Simulation summary

Calculations on subsurface oxygen occupying an interstitial position in Si-terminated Mo3Si(110) (least tightly bound of 7 adsorbed O per cell (10.3 per nm²), incorporated at its most favorable site up to 2.15 Å into the slab, with the others kept on the surface) with rev-vdW-DF2 (remark: metastable, as a structure with another adatom moved lies over 1 eV lower) yield a magnitude of the largest host-atom displacement from all O in the simulation cell of 0.72 Å and an E_strain of the host lattice (whole cell, due to all O atoms) of 3.31 eV. With rev-vdW-DF2, we obtain for subsurface interstitial N under the Sc-terminated ScSi(010) surface (axes c < a < b, the most weakly bound atom of an adsorbed layer of 10.3 N atoms/nm² (6 per cell), with the others left on the surface, most stable site 2.15 to 4.3 Å deep) (remark: a host atom moved far off its site) a magnitude of the largest host-atom displacement from all N in the simulation cell of 1.95 Å and an E_strain of the host lattice (whole cell, due to all N atoms) of 5.40 eV. With rev-vdW-DF2, we obtain for the surface-bound H atom on a slab of Ti5Si3(0001) with Si and Ti in the top layer (hydrogen coverage of 2.1 nm⁻², most stable position) a Δr_max (host atoms) of 0.11 Å and a lattice distortion energy of the host of 0.08 eV. Calculations on the P adatom on Rh(111) (phosphorus coverage of 1.8 nm⁻², most stable position) with rev-vdW-DF2 yield a Δr_max (host atoms) of 0.11 Å and a lattice distortion energy of the host of 0.16 eV. Calculations on subsurface phosphorus occupying an interstitial position in Si-terminated PtSi(011) (axis convention b < a < c, θ(P) = 1.3 nm⁻², preferred site between 2.37 and 4.73 Å deep) with rev-vdW-DF2 (remark: metastable, as a structure with a displaced host atom lies lower) yield a Δr_max (host atoms) of 0.95 Å and a lattice distortion energy of the host of 3.25 eV. Calculations on subsurface interstitial O under the Al-terminated θ-CuAl2(001) surface (the most weakly bound atom of an adsorbed layer of 5.5 O atoms/nm² (4 per cell), with the others left on the surface, most stable site 2.15 to 5 Å deep) with rev-vdW-DF2 yield a magnitude of the largest host-atom displacement from all O in the simulation cell of 0.66 Å and an E_strain of the host lattice (whole cell, due to all O atoms) of 0.88 eV.